Computed values

When C15 TaCo2 in Fd-3m (on the lattice of ZrCo2) is calculated with LDA, the avg. NN distance r$_{NN}$ is 2.520 Å and the average nearest-neighbor distance at the 16-coordinate Ta site is 2.826 Å. When Pt3SSe5 in P3m1 (on the lattice of Sn3SSe5) is calculated with rev-vdW-DF2, the avg. NN distance r$_{NN}$ is 2.539 Å and the average nearest-neighbor distance at the 6-coordinate Pt site is 2.542 Å. We ran LDA on a 2D sheet of Te$_2$Zr and found that its avg. NN distance r$_{NN}$ is 2.854 Å, its thickness d from the bottommost to the topmost atom is 3.600 Å, its unit-cell edge length a is 3.835 Å and its average nearest-neighbor distance at the 3-coordinate Te site is 2.854 Å. We ran PBE on HfN in P6$_3$/mmc (under biaxial strain of -3% in the (0001) plane, other dimensions fixed) and found that its avg. NN distance r$_{NN}$ is 2.227 Å, its shortest Hf nearest-neighbour distance is 2.227 Å and its distance from hafnium to the furthest atom in its first coordination sphere is 2.227 Å.